DFT results

an Ag adatom on Rh(100) was studied in transition-state theory on PBEsol with r2SCAN+rVV10's prefactor (remark: the same calculation in r2SCAN+rVV10 missed its lab check on barriers), where its k_hop per path along the easiest direction (T = 25 °C) equals 6500 s⁻¹, its k_hop per path along the easiest direction (T = 100 °C) equals 340000 s⁻¹, its k_hop per path along the easiest direction (T = 250 °C) equals 3.1e+07 s⁻¹ and its k_hop per path along the easiest direction (T = 400 °C) equals 3.8e+08 s⁻¹.

Within transition-state theory on RPBE with r2SCAN+rVV10's prefactor, isolated Co(ads) on biaxially strained Cu(110) (ε = −1.5%, compressive) (remark: not checked against measurements) is found to have a k_hop per path along the easiest direction (T = 25 °C) of 8.3e+06 s⁻¹, a k_hop per path along the easiest direction (T = 100 °C) of 1.1e+08 s⁻¹, a k_hop per path along the easiest direction (T = 250 °C) of 2e+09 s⁻¹ and a k_hop per path along the easiest direction (T = 400 °C) of 1e+10 s⁻¹.